Computed values

rhombohedral Ta2Mo2O11 (R-3m); LDA (remark: doubtful: it includes the strain energy of another functional's geometry); heat of formation -2.7 eV/atom